pristine Ru(101̄0), ordered monolayer of the thiol C4H10S (R-SH → RS* + ½ H2, R = butyl), packing density 4.36 molecules/nm², 1 per supercell; rev-vdW-DF2 (remark: not checked against measurements); reaction energy per molecule relative to the uncoated surface and gas-phase molecules (negative = favorable): -2.67 eV; areal reaction energy ΔE/A (uncoated surface and gas as reference, ΔE < 0 favorable): -11.6 eV/nm²; work function of the surface without the monolayer: 5.10 eV
pristine Cu(100), ordered monolayer of the amine C10H6F17N (R-NH2 → RNH2*, R = 1H,1H,2H,2H-perfluorodecyl), packing density 3.16 molecules/nm², 1 per supercell; optB88-vdW on rev-vdW-DF2 geometries (remark: this kind of calculation missed its lab check; such changes were mostly too negative; noisy by about 0.05 eV); ΔWF upon coating: -0.83 eV
C (Fd-3m), Be on C's site next to Si on C's site, in its lowest form at each charge; r2SCAN; relaxation volume in charge state 0: 8.9 Å³; slope of the defect formation energy versus biaxial strain in the (001) plane (tensile positive) for charge state 0: -448 meV/%; dE_f/dε for uniaxial stress ∥ [110] (ε > 0 in tension, q = 0, min. over orientations): -345 meV/%; strain sensitivity of the defect formation energy under [110] uniaxial tensile stress, signed maximum over orientations (q = 0): -97 meV/%
m-ZrO₂, (C(O) + F(O)) complex, charge 0, spin 1/2, on the O site with 4 Zr at a mean 2.21 Å and the O site with 3 Zr at a mean 2.09 Å, about C1 symmetry, nucleus: Zr with 6 O at 2.07 to 2.33 Å and 1 C at 2.20 Å, 2.2 Å from the atom with the most spin; r²SCAN on HSE06 geometries (remark: this charge is never the stable one; the sign means little, as η is near 1); quadrupolar coupling constant of ⁹¹Zr: -30.0 MHz
alpha-quartz GeO₂, Moᵢ; r²SCAN with HSE06 band edges (remark: a lower state may be missing; less sure for a partly filled d or f shell; an unsure finite-size correction; a charge may not be stable; the host's gap may be too narrow); ε(3+/2+) − E_v: 2.95 eV; E_c − ε(3+/2+): 2.53 eV; E_c − ε(2+/1+): 2.37 eV
amorphous In-Ga oxide (In:Ga = 1:2), Ga atom (bonded to 4 O; 3.36 Å from the defect) at interstitial H (charge -1; as H on metal; nearest metals Ga at 1.7 Å, In at 1.9 Å, In at 2.4 Å, Ga at 2.9 Å and Ga at 3.4 Å); HSE06 on r²SCAN geometries (remark: such values missed their lab check; a learned potential made the glass; usually not the lowest form at this charge); ⁷¹Ga quadrupolar coupling constant C_Q: 23.0 MHz
vitreous La₂Si₂O₇, reaction Si-O + H2 → Si-H + H-O of one molecule with one Si-O bond, at one 1.63 Å bond picked for a low transition state, with the attacked Si bonded to 4 O, and the leaving O to 1 Si and 2 La at angles of 99° and 124° to the bond, at the transition state; r²SCAN+rVV10 (remark: a learned potential made the glass; other bonds change too; the highest of 2 saddles; a higher saddle may lie on the way); distance of the departing oxygen atom from the attacked silicon atom: 1.69 Å; separation between the Si under attack and the incoming molecule's attacking H: 2.98 Å; interatomic distance between the reacting molecule's attacking H and the migrating H: 1.78 Å; d(O_leaving–H_transferred): 0.99 Å
pristine Al(111), ordered monolayer of the phosphonic acid C11H23O3P (R-PO(OH)2 → RPO3H* + ½ H2, R = undec-10-enyl), packing density 4.15 molecules/nm², 2 per supercell; optB88-vdW on rev-vdW-DF2 geometries (remark: not checked against measurements; noisy by about 0.05 eV); work function of the surface without the monolayer: 4.21 eV
bare Ta(110), ordered monolayer of the carboxylic acid C12H22O2 (R-COOH → RCOO* + ½ H2, R = undec-10-enyl), 5.21 molecules per nm², 2 per cell; BEEF-vdW on rev-vdW-DF2 geometries (remark: not checked against measurements); work function of the surface without the monolayer: 5.01 eV
Ti–O bond cleavage in Ti(OH)₃-OTi(OH)₃ (a cluster model of TiO₂) by NH₃ in aqueous solution, pathway with the entering group first bound to the metal, at 1 M etchant with 3 more explicit waters; ωB97M-V/SMD//B3LYP-D4 (remark: this method missed its lab check; B3LYP-D4 and ωB97M-V disagree, so the saddle may be misplaced; the metal has fewer neighbors than in many solids, so may react far more easily than its film; the metal may hold too few waters; ωB97M-V's barriers on metals are below measured ones; forms with a further bridge, which can be much lower, were left out); gas-phase electronic energy term in the Gibbs free energy barrier ΔG‡ at 25 °C: 33.2 kJ mol⁻¹; implicit solvation contribution to the free energy barrier at 25 °C: -0.9 kJ mol⁻¹; ZPE correction to the activation free energy at 25 °C: 2.0 kJ mol⁻¹; thermal enthalpy term in the activation free energy at 25 °C: -2.7 kJ mol⁻¹; entropy correction (-TΔS) to the Gibbs activation energy at 25 °C: 9.1 kJ mol⁻¹
amorphous oxide of Ga and Zn in the atomic ratio 5:1, 13 non-hydroxyl O atoms (those within 4 Å of the defect) at interstitial H (charge -1; as a hydroxyl; nearest metals Ga at 2.4 Å, Ga at 2.5 Å, Ga at 2.6 Å, Ga at 2.6 Å and Ga at 2.9 Å); r2SCAN (remark: not checked against measurements; a learned potential made the glass; metals trap two of the electrons; includes a lasting rearrangement of the glass; without the cell's charged background, about 0.2 eV higher per unit of positive charge); mean initial-state O 1s core-level shift (CLS) in binding energy vs. the same atoms without the defect: 0.07 eV
Si₂N dangling-bond center near the Si(001)–Si₃N₄ interface after H addition, 3.1 angstroms inside the Si₃N₄ (amorphous) from interface 1; r2SCAN (remark: one site in one model; a lower structure may be missing; not checked against measurements); binding energy relative to an isolated H atom with the Fermi level at the Si valence band maximum (positive = bound): 4.09 eV; H detachment energy to a free atom (electron chemical potential at Si midgap, positive if bound): 3.71 eV; binding energy E_b with respect to a free H atom (E_F at the Si CBM, E_b > 0 if bound): 3.33 eV
gas-phase dissociative ionization e⁻ + SbMe2(OiPr) → SbMe(OiPr)⁺ + CH3 + 2 e⁻; r²SCAN-D4//ωB97X-D3(BJ) (remark: not checked against measurements); thermochemical reaction threshold ΔE(0 K): 9.32 eV
amorphous oxide of In and Ga in the atomic ratio 1:1, O atom (neighbours In at 2.22 Å (which has 5 O), In at 2.24 Å (5 O), Ga at 2.24 Å (5 O), In at 2.30 Å (5 O); 2.42 Å from the defect) at an O vacancy (charge +2; the missing O was bonded to 2 In and 1 Ga; nearest metals In at 1.9 Å, In at 2.3 Å, Ga at 2.6 Å, Ga at 3.1 Å and In at 3.2 Å); LAK ΔSCF on r²SCAN geometries (remark: not checked against measurements; a learned potential made the glass; without the cell's charged background, about 0.2 eV higher per unit of positive charge); oxygen 1s core-level binding energy minus its mean value in the film without defects: 0.01 eV
vitreous As₂Se₃, reaction Se-Se + H2 → Se-H + H-Se of one molecule with one Se-Se bond, lowest identified by screening such bonds; rev-vdW-DF2 on r²SCAN+rVV10 geometries (remark: the same calculation in r2SCAN+rVV10 missed its lab check on reaction energies; a learned potential made the glass); ΔE_r with respect to the isolated gas molecule and the empty glass host (exothermic if < 0): 0.11 eV
gaseous SbI, name: antimony monoiodide; binary-encounter-Bethe (BEB) theory on G0W0 levels//ωB97X-D3(BJ) (remark: this method missed its lab check); total electron ionization (EI) cross-section maximum: 11.1 Å²
initially bare Mo(100), then modified (added F: 7.6 per nm²), recoil ejection of MoF from the surface, kick along the outward normal to the group MoF as a whole with ligands that it shared with its neighbours, which has 9 Mo-Mo, 1 Mo-F and 1 F-Mo bonds to the surface and whose Mo lies 1.52 Å below the highest atom, 0.79 nm² cell at 0 K, one trajectory after a recoil of 8.575 eV; r²SCAN molecular dynamics; potential energy change at 15.12 fs: 1.75 eV; potential energy change at 32.21 fs: 3.15 eV; potential energy change at 51.55 fs: 4.69 eV; potential energy change at 74.42 fs: 5.34 eV; potential energy change at 100.57 fs: 5.95 eV; potential energy change at 129.99 fs: 6.44 eV
near-interface Si dangling bond with three C back-bonds at SiO₂/4H-SiC(112̄0), 0.8 Å into the 4H-SiC from interface 1, total charge 0, reaction: Si-H + H′2 → Si-H′ + HH′; HISS + transition-state theory with a kT/h prefactor (remark: one path at one site in one model; an end point may not be fully relaxed; the same calculation in HSE06 missed its lab check); base-10 logarithm of the zero-point-corrected forward rate in s⁻¹ at 125 °C: -22.6; base-10 logarithm of the zero-point-corrected forward rate in s⁻¹ at 400 °C: -7.9
reaction Al(acac)* → Al* + acac* on Al/Cu-terminated η2-CuAl(001) (axes b < c < a), acac: acetylacetonate; optB88-vdW//rev-vdW-DF2 (remark: this method puts whole depositions too far uphill); reaction energy with each species adsorbed separately: 0.51 eV
baddeleyite-type HfO₂, (Ca(Hf) + Nb(Hf)) complex, charge -2, spin 1/2, about C1 symmetry, nucleus: O with 1 Hf at 1.98 Å, 1 Nb at 1.99 Å and 1 Ca at 2.33 Å, 1.99 Å from the atom with the most spin; DD-PBE0 on HSE06 geometries (remark: the sign means little, as η is near 1); ¹⁷O NQCC: 1.91 MHz
amorphous oxide of In and Zn in the atomic ratio 2:1, O atom (bonded to 4 In; 3.06 Å from the defect) at an O vacancy holding two H (charge 0; as two H on metals; the missing O was bonded to 3 In and 1 Zn; nearest metals In at 2.0 Å, In at 2.1 Å, In at 2.4 Å, Zn at 2.7 Å and In at 3.3 Å); LAK on r²SCAN geometries (remark: such values missed their lab check; a learned potential made the glass; the sign means little, as η is near 1); C_Q(¹⁷O): -0.95 MHz
short-circuited Ir(111)/Hf₀.₅Zr₀.₅O₂(111)/Ir(111) capacitor with the film in the ferroelectric Pca2_1 phase, 6 cation planes thick, ordered alloy, fcc Ir strained to fit the film, abrupt single-domain model, polarization counted from cubic fluorite, with 1/2 H added for each outermost cation at its top interface, polarized away from the top interface; TASK on r²SCAN+rVV10 geometries (remark: the same calculation in HSE06 missed its lab check); electron Schottky barrier height with polarization pointing away from the interface: 2.67 eV; electron injection barrier at the electrode to which the polarization points: 2.72 eV; p-type SBH (polarization away from the interface): 2.64 eV; hole barrier Φ_h at the interface with positive bound polarization charge: 2.59 eV
gas-phase dissociative ionization e⁻ + Zr(NMe2)4 → Zr(NMe2)3 + NMe2⁺ (rearranged) + 2 e⁻; PBE0-D3(BJ)//ωB97X-D3(BJ) (remark: not checked against measurements); thermochemical reaction threshold ΔE(0 K): 9.52 eV
a-In–Ga–Zn–O with cation ratio In:Ga:Zn = 2:1:3, O atom (bonded to 2 In, 1 Ga and 1 Zn; 3.84 Å from the defect) at interstitial H (charge +1; as a hydroxyl; nearest metals Zn at 2.4 Å, Ga at 2.4 Å, In at 2.4 Å, Zn at 2.6 Å and In at 2.7 Å); r2SCAN (remark: not checked against measurements; a learned potential made the glass; includes a lasting rearrangement of the glass; without the cell's charged background, about 0.2 eV higher per unit of positive charge; with the core hole its sign may differ); initial-state chemical shift of the O 1s binding energy from its mean in the defect-free film: 0.27 eV; O 1s binding energy shift without final-state effects, relative to the same atom in the absence of the defect: 0.19 eV
CHC on the Al-terminated (101̄1) surface of Ni₂Al₃; optB88-vdW//rev-vdW-DF2 (remark: the same calculation in rev-vdW-DF2 missed its lab check); reaction energy of formation from gaseous CH₄ and gaseous H₂: 2.59 eV
Al₂Pt (Fm3̄m), vacancy-mediated migration of silicon, on the Al sublattice, in a pair with one Al vacancy; RPBE on r²SCAN geometries (remark: not checked against measurements); solute–vacancy binding enthalpy at 0 K (positive when the pair is bound): 0.11 eV
θ-Al₂O₃ (C2/m), (V(O) + Hᵢ) complex, net charge 0, electron spin 1/2, host O site with 3 bonds to Al averaging 1.79 Å, symmetry close to Cs; PBEsol on HSE06 geometries (remark: this charge is never the stable one); integrated spin density summed over all Al sites: 0.54 electrons; integrated spin density summed over all H sites: 0.19 electrons; integrated spin density summed over all O sites: 0.27 electrons
ZrC (Fm3̄m), vacancy-mediated migration of osmium, on the Zr sublattice, in a pair with one Zr vacancy; RPBE on r²SCAN geometries (remark: the same calculation in r2SCAN missed its lab check; a lower path may be missing); E_a for diffusion at constant c_v: 2.94 eV
amorphous In-Ga-Zn oxide (In:Ga:Zn = 3:2:1), O atom (bonded to 4 In at 2.13 to 2.30 Å), defect-free, quenched sample 3; r2SCAN (remark: such values missed their lab check; a learned potential made the glass); C_Q(¹⁷O): -1.55 MHz; asymmetry η_Q of the quadrupole coupling tensor: 0.87
gaseous As(OEt)2, name: diethoxoarsenic; binary-encounter-Bethe (BEB) theory on Hartree-Fock orbitals with an ωB97M-V threshold (remark: this method missed its lab check); total electron ionization (EI) cross-section maximum: 16.8 Å²
a-In–Ga–Zn–O with cation ratio In:Ga:Zn = 4:1:1, O atom (bonded to 3 In; 3.97 Å from the defect) at interstitial H (charge -1; as H on metal; nearest metals Ga at 1.6 Å, In at 2.0 Å, In at 3.1 Å, In at 3.3 Å and In at 3.4 Å); HSE06 on r²SCAN geometries (remark: such values missed their lab check; a learned potential made the glass; usually not the lowest form at this charge; includes a lasting rearrangement of the glass); C_Q(¹⁷O): 4.84 MHz
GaN, (Li(Ga) + Beᵢ) complex, charge +1, spin 1/2, about Cs symmetry, nucleus: Ga with 4 N at 1.89 to 2.03 Å and 1 Li at 2.28 Å, 2.03 Å from the atom with the most spin; r²SCAN on HSE06 geometries; ⁶⁹Ga quadrupole coupling constant: 32.5 MHz; Voronoi spin population of the atom: -0.002 electrons